Task: estimate the r²SCAN result for La2TeSeO6F2 in P1.
Answer: formation energy -2.58 eV per atom

Task: estimate the HSE06 result for MnFe2Ga in Fm-3m (remark: not the ground state; doubtful).
Answer: formation energy 0.16 eV per atom

Q: What does PET-MAD-S 1.6 (machine-learned potential) give for LiAgAl2Se3Te in P1?
A: The formation energy is -0.91 eV per atom.

Task: estimate the LDA result for CoNiGe2Si2 in R-3m (remark: doubtful: it includes the strain energy of another functional's geometry).
Answer: formation energy -0.40 eV per atom

Q: What does r²SCAN give for Al4Se3Po2 in C2/m?
A: The formation energy is -0.43 eV per atom.

Task: estimate the PET-MAD-S 1.6 (machine-learned potential) result for Rb2NaAsBr2Cl4 in I4/mmm.
Answer: formation energy -1.61 eV per atom

Task: estimate the r²SCAN result for Ba3Bi2 in P-3m1.
Answer: formation energy -1.16 eV per atom

Task: estimate the PBEsol result for Fr2Rb2Ag4TeSe3 in Cm.
Answer: formation energy -0.62 eV per atom